| Compound | Space group | System | Method | Remark | Result |
|---|---|---|---|---|---|
| (100)-oriented RuCo2Cu surface | I-4m2, tetragonal | 5.3 Å thick layer | HSE06 | doubtful: it includes the strain energy of another functional's geometry | surface formation energy 2.04 J/m2 |
| Ba4Ru4AsP3F4 | I4mm, tetragonal | - | PBEsol | - | volume per atom 19.4 Å^3/atom |
| Ti5Se4 | I4/m | (110) surface, 13.6 Å film | r2SCAN | - | surface formation energy 0.57 J/m2 |
| La2Zn2SiGe | C222_1, orthorhombic | - | PBEsol | - | avg. distance from Ge to its 3 NNs 2.460 Å |
| (001)-oriented lithium peroxide surface | Pnma, orthorhombic | 9.2 Å thick layer | SevenNet-l3i5 (machine-learned potential) | - | surface formation energy 0.60 J/m2 |
| Hf3FeRh2 | P4/mmm, tetragonal | Au_Rh center, 1 out of 8 | PET-OMat-S (machine-learned potential) | - | substitution energy E_sub 1.17 eV |
| (010)-oriented Rh6NiAl5 surface | Cmmm, orthorhombic | 6.3 Å thick layer | HISS | doubtful: it includes the strain energy of another functional's geometry | surface formation energy 2.32 J/m2 |
| K2VBr6 | C2/m | (001) surface, 17.8 Å film | r2SCAN+D3(BJ)-ATM | - | electron affinity 5.52 eV |
| (001)-oriented NiCu surface | C2/m, monoclinic | 17.0 Å thick layer | PBEsol | - | electron work function 4.70 eV |
| MgYPd4Sn2 | R-3m | (10-10) surface, 5.3 Å film | PBEsol | - | electron work function 3.87 eV |
| (110)-oriented gadolinium pyrogermanate surface | C2/m, monoclinic | 5.5 Å thick layer | r2SCAN+SOC | - | magnetic moment 1.27 μB per atom |
| CuAl5 | P-3m1, trigonal | Pb_Al center (site 3 of 3), 1 out of 20 | r2SCAN | - | substitution energy E_sub 1.91 eV |
| CdHg2S3 | C2 | Bi substituting for Hg, 1 in 8 | r2SCAN+D4 | doubtful: it includes the strain energy of another functional's geometry | substitution energy E_sub 0.80 eV |
| CaNi2P2O8 | R-3, rhombohedral | neutral v_Ca center, 52-atom supercell, referenced to the pure elements | r2SCAN | - | energy of formation 9.89 eV |
| NbPdCu4 | F-43m, cubic | neutral B_i center, cell size N_atoms = 24 | r2SCAN | - | DOS within ~0.4 eV of EF 0.448 states/eV per atom |
| BaI4 | P-1, triclinic | - | HSE12 | - | computed VBM–CBM gap 2.51 eV |
| Mo3S4 | R-3, rhombohedral | Br_S center (3-fold site), 1 out of 16 | optB86b-vdW | doubtful: it includes the strain energy of another functional's geometry | substitution energy E_sub -0.21 eV |
| distrontium cuprate | Immm, orthorhombic | Br_O center (next to 1 Cu), 1 out of 15 | PBEsol | - | substitution energy E_sub 2.66 eV |
| Y2CS | R-3m, rhombohedral | N_C center, 1 out of 7 | PBEsol | - | DOS within ~0.4 eV of EF 0.112 states/eV per atom |
| Sc6FeSe2 | P-62m | (10-10) surface, 6.3 Å film | vdW-DF3-opt2 | doubtful: it includes the strain energy of another functional's geometry | surface formation energy 0.94 J/m2 |
| MgRuCoGe | F-43m, cubic | neutral Ge_Mg center, cell size N_atoms = 32 | HSE06 | - | DOS within ~0.4 eV of EF 0.207 states/eV per atom |
| La2ZrRuAs2O2 | P-4m2 | - | r2SCAN | - | volume per atom 19.5 Å^3/atom |
| (100)-oriented caesium calcium bromide surface | Cmcm, orthorhombic | 6.4 Å thick layer | vdW-DF3-opt1 | - | ionization potential 5.05 eV |
| HfNbO4 | P-42_1m, tetragonal | - | HISS+SOC | doubtful: the run may have ended in a false, metastable or unconverged electronic or spin state | DOS within ~0.4 eV of EF 0.231 states/eV per atom |
| Hf3ZrTiSe10 | Cm, monoclinic | nanosheet, 1L | HSE06+D3 | - | ionization potential 5.95 eV |
| (010)-oriented La3Bi2Te surface | Immm, orthorhombic | 9.8 Å thick layer | optPBE-vdW | doubtful: it includes the strain energy of another functional's geometry | surface formation energy 0.57 J/m2 |
| (11-20)-oriented Zr2TaMoC4 surface | R3m, rhombohedral | 6.4 Å thick layer | optB88-vdW | - | electron work function 3.92 eV |
| (11-20)-oriented RhPt3 surface | R-3m, rhombohedral | 6.9 Å thick layer | r2SCAN+SOC | - | DOS within ~0.2 eV of EF 1.637 states/eV per atom |
| LaY2Lu3O9 | Cm | neutral Lu vacancy (site 2 of 3), 30-atom cell | DD-r2SCANH | - | computed energy of the lowest unoccupied state relative to the highest occupied state 2.781 eV; total magnetic moment per cell 3 Bohr magnetons; maximum spin magnetic moment on a single atom 0.884 Bohr magnetons |
| SrCa2YSe4 | P2/m, monoclinic | - | r2SCAN | - | cell parameter a 7.284 Å; unit cell dimension b 4.195 Å; lattice parameter c 7.326 Å |
| Ni3Sn2Sb2 | Cm | (010) surface, 6.0 Å film | GAM | - | electron work function 4.27 eV |
| Sr2Ir3Rh | R-3m, rhombohedral | - | HSE06 | - | DOS within ~0.4 eV of EF 0.581 states/eV per atom |